DFT results

Compound, Symmetry, Functional, Result
BaCo2SbF8, P-1, r2SCAN+U, N_5d(EF) of Ba in states/(eV·Ba atom) 0.034; N_3d(EF) of Co in states/(eV·Co atom) 3.72; N_5s(EF) of Sb in states/(eV·Sb atom) 0.004; N_5p(EF) of Sb in states/(eV·Sb atom) 0.30; N_2p(EF) of F in states/(eV·F atom) 0.028
Tb10Mn13C18, I-43m, r2SCAN, N_5d(EF) of Tb in states/(eV·Tb atom) 0.071; N_3d(EF) of Mn in states/(eV·Mn atom) 0.18; N_2p(EF) of C in states/(eV·C atom) 0.042
Ni2 P1 Si1, "Pbca, #61", r2SCAN, N_3d(EF) of Ni in states/(eV·Ni atom) 0.38; N_3p(EF) of Si in states/(eV·Si atom) 0.24; N_3p(EF) of P in states/(eV·P atom) 0.28
Ca2 In8 Pd1, "P4/mmm, #123", r2SCAN, N_3d(EF) of Ca in states/(eV·Ca atom) 0.37; N_4d(EF) of Pd in states/(eV·Pd atom) 0.18; N_5s(EF) of In in states/(eV·In atom) 0.088; N_5p(EF) of In in states/(eV·In atom) 0.32
Al3 Zr5, "P6₃/mcm, #193", r2SCAN, N_4d(EF) of Zr in states/(eV·Zr atom) 1.06; N_3p(EF) of Al in states/(eV·Al atom) 0.61
La2 S3 Y1, "P3̄m1, #164", r2SCAN, N_5d(EF) of La in states/(eV·La atom) 0.83; N_4f(EF) of La in states/(eV·La atom) 0.21; N_4d(EF) of Y in states/(eV·Y atom) 0.68; N_3p(EF) of S in states/(eV·S atom) 0.067
Pd6Cu2Ge, C2/m, r2SCAN, N_4d(EF) of Pd in states/(eV·Pd atom) 0.39; N_3d(EF) of Cu in states/(eV·Cu atom) 0.14; N_4s(EF) of Ge in states/(eV·Ge atom) 0.096; N_4p(EF) of Ge in states/(eV·Ge atom) 0.28
Ba1 Ca2 Ga2 Mg2, "R3̄m, #166", r2SCAN, N_5d(EF) of Ba in states/(eV·Ba atom) 0.43; N_3d(EF) of Ca in states/(eV·Ca atom) 0.39; N_4s(EF) of Ga in states/(eV·Ga atom) 0.005; N_4p(EF) of Ga in states/(eV·Ga atom) 0.48